r2SCAN meta-GGA predicts that neutral indium on the arsenic site (site 1 of 5) in trigonal In₄Al₂As₅Sb (space group P3m1) (supercell size: 36 atoms, reference: pure elements) has a defect formation enthalpy ΔHf of 2.71 eV. r2SCAN meta-GGA gives a neutral nitrogen self-interstitial in orthorhombic LaZrNO₂ (space group Pnma) (supercell size: 40 atoms, reference: pure elements) a defect formation enthalpy ΔHf of 1.38 eV.